| compound | case | functional | remark | ΔE_uptake of the ligand [eV] |
|---|---|---|---|---|
| β-ZrF4(-111) | reaction Zr(C2H5)3* + F* + C2H6(g) → Zr(C2H5)4* + HF(g) at a top Zr atom (originally bonded to 6 F), 1.80 nm² cell | r2SCAN+rVV10 | not checked against measurements | 2.79 |
| fivefold-coordinated site on the α-AlF3 (01-12) surface | reaction Al(tfac)* + F* + Htfac(g) → Al(tfac)2* + HF(g) (tfac = trifluoroacetylacetonate) at a top Al atom (originally bonded to 5 F), cell area 1.92 nm² | RPBE//r2SCAN+rVV10 | not checked against measurements; a state may be metastable | 2.11 |